Calculated properties

optB88-vdW//rev-vdW-DF2 run on *CH3CH2I → *CH2CH2I + *H on C2H5*-precovered Ru(0001), 4.9 C2H5* nm⁻², in-plane cell area 1.02 nm² (remark: the same calculation in rev-vdW-DF2 missed its lab check on clean surfaces' barriers; the layer has a lower arrangement that the search missed; the barrier may be too high, as the path starts above the reactants' lowest state; the search may have missed a lower arrangement of the layer; any barrier to entering the layer is left out) finished: energy of the transition state relative to the gas-phase reactant = 0.22 eV
optB88-vdW//rev-vdW-DF2 run on surface reaction HCOOH* → HCOO* + H* over Ir(111) in the presence of 1.9 adsorbed acac groups per nm², 1.61 nm² cell, acac: acetylacetonate (remark: the same calculation in rev-vdW-DF2 missed its lab check on clean surfaces' barriers; any barrier to entering the layer is left out) finished: energy of the transition state relative to the gas-phase reactant = -0.47 eV
optB88-vdW//rev-vdW-DF2 run on MoCl4(ads) → MoCl3(ads) + Cl(ads) on Mo(110) at a H precoverage of 5.3 nm⁻², in-plane cell area 1.12 nm² (remark: the same calculation in rev-vdW-DF2 missed its lab check on clean surfaces' barriers; the barrier may be too low, as DFT didn't follow the whole path; any barrier to entering the layer is left out) finished: energy of the transition state relative to the gas-phase reactant = -5.32 eV
RPBE//rev-vdW-DF2 run on the reaction Rh(EtCp)(chd)* → Rh(cyclo[C(CHCH3)CHCHCHCH])(chd)* + H* on Rh(111) precovered with 5.7 NH per nm², 1.57 nm² cell, chd: 1,3-cyclohexadiene (remark: the barrier may be too high, as the path starts above the reactants' lowest state; any barrier to entering the layer is left out) finished: energy of the transition state relative to the gas-phase reactant = 2.61 eV